Relaxed structures from a DFT study of the gas-phase ligand exchange Ni(EtCp)2 + AlCl3 → Ni(EtCp)Cl + Al(EtCp)Cl2

They can include metastable forms and fragments. Learned potentials proposed many of the starting structures.

A free molecule (7 C, 1 Cl, 9 H and 1 Ni atoms, triplet), relaxed in ωB97X-D3(BJ):
18
pbc="F F F"
Ni -1.66 0.329 0.08
C 0.837 -2.198 0.209
H -0.201 -2.366 0.54
H 0.864 -2.319 -0.885
H 1.47 -2.987 0.645
C 1.326 -0.812 0.632
H 1.336 -0.737 1.731
H 2.371 -0.667 0.305
C 0.495 0.319 0.085
C 0.016 1.444 0.821
H 0.186 1.621 1.883
C -0.749 2.268 -0.055
H -1.266 3.189 0.217
C -0.748 1.656 -1.34
H -1.264 2.025 -2.227
C 0.014 0.455 -1.253
H 0.18 -0.252 -2.066
Cl -3.208 -0.968 0.678

The reactants' complex (1 Al, 14 C, 3 Cl, 18 H and 1 Ni atoms, triplet), relaxed in ωB97X-D3(BJ):
37
pbc="F F F"
Ni -0.933 0.43 0.576
C 0.108 0.522 -3.14
H 0.741 0.985 -3.912
H 0.774 0.036 -2.409
H -0.485 -0.268 -3.627
C -0.789 1.564 -2.476
H -0.177 2.388 -2.074
H -1.443 2.022 -3.239
C -1.66 1.022 -1.371
C -2.006 -0.344 -1.135
H -1.66 -1.198 -1.716
C -2.862 -0.403 0.003
H -3.281 -1.308 0.443
C -3.052 0.924 0.478
H -3.644 1.217 1.345
C -2.312 1.802 -0.367
H -2.24 2.885 -0.262
C 0.315 -3.157 0.386
H 0.318 -3.5 1.432
H 0.61 -4.012 -0.241
H -0.719 -2.879 0.124
C 1.273 -1.986 0.18
H 1.346 -1.729 -0.888
H 2.294 -2.278 0.479
C 0.899 -0.751 0.952
C 0.136 -0.689 2.133
H -0.272 -1.545 2.669
C 0.017 0.68 2.55
H -0.492 1.027 3.448
C 0.694 1.486 1.626
H 0.796 2.569 1.654
C 1.301 0.611 0.635
H 1.651 0.94 -0.35
Al 3.317 0.71 1.428
Cl 3.294 -0.145 3.354
Cl 4.387 -0.407 -0.02
Cl 3.76 2.778 1.332

An intermediate (1 Al, 14 C, 3 Cl, 18 H and 1 Ni atoms, triplet), relaxed in ωB97X-D3(BJ):
37
pbc="F F F"
Ni 0.844 0.979 0.28
C -2.322 -2.584 -0.609
H -2.37 -3.579 -1.078
H -1.616 -2.653 0.234
H -3.316 -2.352 -0.195
C -1.888 -1.522 -1.622
H -0.888 -1.778 -2.019
H -2.563 -1.536 -2.492
C -1.852 -0.122 -1.067
C -1.378 0.252 0.245
H -1.158 -0.446 1.055
C -1.402 1.647 0.36
H -1.252 2.234 1.268
C -1.873 2.189 -0.909
H -2.451 3.123 -0.937
C -2.204 1.036 -1.731
H -2.587 1.093 -2.752
C 1.514 -2.563 0.278
H 0.821 -2.059 -0.415
H 1.22 -3.622 0.344
H 2.518 -2.524 -0.171
C 1.49 -1.898 1.655
H 2.203 -2.407 2.326
H 0.498 -2.027 2.119
C 1.819 -0.429 1.622
C 1.197 0.593 2.401
H 0.388 0.437 3.117
C 1.771 1.844 2.045
H 1.479 2.822 2.427
C 2.769 1.604 1.058
H 3.36 2.366 0.551
C 2.804 0.207 0.803
H 3.44 -0.288 0.069
Al -0.214 2.892 -1.862
Cl 1.138 1.161 -2.04
Cl 0.763 4.285 -0.581
Cl -0.706 3.627 -3.776
